With ωB97M-V without VV10//ωB97X-D3(BJ), we obtain for gaseous SnH2Cl2 (name: dichlorodihydridotin) (remark: not checked against measurements) a mean electronic polarisability at zero frequency of 9.98 Å3.